Computed values

We ran optB88-vdW//rev-vdW-DF2 on the reaction CoCl2* + SiI3* → CoCl* + SiClI3* on Si-terminated CoSi2(111) (remark: the same calculation in rev-vdW-DF2 missed its lab check; further bonds break past the saddle) and found that its Ea relative to separately adsorbed reactants is 0.82 eV.

We ran PBEsol ΔSCF on r2SCAN+rVV10 geometries on an F atom (bonded to Mo; 3.4 Å above the adsorbate-free surface's top heavy atom) of intact adsorbed MoF6 on bare cubic TaN(100), distorted (coverage 0.65 per nm²) (remark: not checked against measurements; the thin slab distorts; the surface is metastable, as it has a lower form; the slab is probably too thin, so it may be 0.4 eV off; at best metastable, as a reacted form is lower) and found that its F 1s BE shift (after adding the work function of the surface without adsorbates, reference: F attached to Mo in MoF6 vapor) is -6.69 eV.

We ran rev-vdW-DF2//r2SCAN+rVV10 on the reaction SiH3Cl(g) → SiH2Cl* + H* (dissociative adsorption) at two neighbouring rebonded atoms at a step's foot (bare Si and bare Si) on clean Si(001)-(2×1) with rebonded SB steps (4.73 nm² cell) (remark: r2SCAN+rVV10 missed its lab check on barriers; a structure isn't fully relaxed; its electronic state is in doubt; the steps were kept buckled, though a level form with spins is lower in some methods) and found that its Ea,rev is 1.89 eV.

When an O atom (bonded to H and C) of intact adsorbed HCOOH on dried a-SiO2 with strained, exposed Si atoms and 1.4 free OH groups per nm² (coverage 0.69 per nm²) is calculated with r2SCAN+rVV10 (remark: one small patch, and a learned potential made the glass; the surface is metastable, as it has a lower form; at best metastable, as a reacted form is lower), the bond distance R(O–H) is 0.97 Å, the bond distance R(O–C) is 1.30 Å and the z − z(top heavy atom of the adsorbate-free surface) is 1.9 Å.

We ran ωB97M-V//ωB97X-D3(BJ) on the gas-phase protolysis WF6 + N2H4 → W(NH2NH)F5 + HF (remark: this method missed its lab check on transition metals' reaction enthalpies) and found that its enthalpy of reaction at 298 K is 10.3 kJ mol⁻¹, its reaction free energy ΔG at 100 °C and 1 bar is 12.9 kJ mol⁻¹, its reaction free energy ΔG at 200 °C and 1 bar is 13.5 kJ mol⁻¹, its reaction free energy ΔG at 300 °C and 1 bar is 13.8 kJ mol⁻¹ and its reaction free energy ΔG at 400 °C and 1 bar is 14.0 kJ mol⁻¹.

We ran B2GP-PLYP-D3(BJ)//ωB97X-D3(BJ) on dissociative electron attachment to gas-phase SiH(CF3) forming CF3⁻ and SiH (remark: not checked against measurements) and found that its thermochemical threshold Eth(0 K) is 1.28 eV.

When the reaction O-[C5H13O2Si]* + Ru(EtCp)2 → O-Ru(EtCp)* + [C5H13O2Si]EtCp (Ru(EtCp)2 = bis(ethylcyclopentadienyl)ruthenium) at a full inhibitor layer of trimethoxy(propyl)silane (bound by Si(nPr)(OMe)3 + H* → SiC5H13O2* + CH4O; 1.6 per nm²) on amorphous Ta2O5 with 4.7 OH per nm² (1.27 nm² cell) is calculated with r2SCAN+rVV10 (remark: not checked against measurements; a higher saddle may lie on the way; from a constrained structure, not a true saddle; one patch of a glass that a learned potential made; the products lie above the transition state; the slab has a lower form), the ETS relative to the separated reactants is 3.45 eV.

When the silylation channel of the gas-phase ScBr3 + SiH2Cl2 reaction leading to Sc(SiHCl2)Br2 + HBr is calculated with ωB97X-D3(BJ), the length of the new scandium–silicon bond in the first reaction product is 2.61 Å, the BO_Mayer(Sc–Si) of the new bond in product 1 is 0.73, the net atomic charge of Sc in the first product by Hirshfeld partitioning is 0.43 e, the r_H–Br (new bond in product 2) is 1.42 Å and the MBO(H–Br) for the new bond in the second product is 0.99.

When an Ta(100) substrate with a pseudomorphic Ru coating (1 monolayer) is calculated with r2SCAN+rVV10, the E_vac − EF is 4.01 eV, the nearest-neighbor distance from the first layer to substrate Ta is 2.61 Å, the first-layer Bader charge per atom is -1.00 e, the surface-layer spin moment per atom, magnitude, from Hirshfeld analysis is 0.00 μB and the d-band center of the topmost atomic layer (EF = 0) is -1.12 eV.

When amorphous In-Al-O (In:Al = 2:1) is calculated with HSE06 (remark: a learned potential made the glass; not checked against measurements; this method's gaps are too narrow, to judge by measurements on In-Ga-Zn oxides; larger cells give narrower gaps), the calculated Eg with tail states is 2.67 eV.

We ran HSE06 (partly with r2SCAN force constants) + T-matrix and Boltzmann transport on the Li_Al defect in zinc-blende aluminum arsenide (charge -2, no free-carrier scattering) (remark: the same calculation in r2SCAN missed its lab check on dopants that give free carriers; the defect's scattering is probably a little low; the change in the bonds probably reaches beyond the atoms calculated) and found that its defect concentration giving ΔκL/κL,0 = −10% at 300 K is 3.9e+18 cm⁻³ and its defect concentration giving ΔκL/κL,0 = −50% at 300 K is 5.3e+19 cm⁻³.

When a Ga atom (with a share of the trapped electrons; neighbours O at 1.89, 1.89 and 2.02 Å; nearest metal Zn at 2.38 Å; 1.96 Å from the defect) at an O vacancy (charge 0; the missing O was bonded to 1 In, 1 Ga and 2 Zn; nearest metals Zn at 1.5 Å, Ga at 2.0 Å, Zn at 2.3 Å, In at 2.9 Å and Ga at 3.3 Å) in amorphous-phase InGaZnO4 is calculated with HSE06 on r2SCAN geometries (remark: such values missed their lab check; a learned potential made the glass; the sign means little, as η is near 1), the ⁷¹Ga C_Q is -28.9 MHz and the EFG asymmetry parameter η is 0.95.

We ran optB88-vdW//rev-vdW-DF2 on *CH2F2 → *CHF2 + *H over Ir(211) (remark: not checked against measurements) and found that its reaction energy relative to isolated adsorbed species, without coadsorbate interactions is -0.77 eV.

We ran r2SCAN+rVV10 on tetragonal (P42/nmc) ZrO2 with Sr on 3.12% of the cation sites and Ta on 6.25% of the cation sites (stress-free, one quasi-random Zr29Ta2SrO64 cell) and found that its average Born effective charge of Ta is 6.20 e, its average Born effective charge of Zr is 5.46 e, its average Born effective charge of Sr is 2.57 e and its average Born effective charge of O is -2.71 e.

When *CHNH2 → *CNH2 + *H over Rh(111) is calculated with optB88-vdW//rev-vdW-DF2 (remark: not checked against measurements), the reaction energy relative to isolated adsorbed species, without coadsorbate interactions is -0.40 eV.

When the reaction Ru(acac)2(CO)2* + O* → Ru(acac)(CO)2* + CH3C(O)2CHC(CH3)O* on Ru(0001) (acac: acetylacetonate) is calculated with r2SCAN+rVV10//rev-vdW-DF2 (remark: the same calculation in rev-vdW-DF2 missed its lab check; only an estimate, as no saddle converged), the Ea relative to separately adsorbed reactants is 1.24 eV.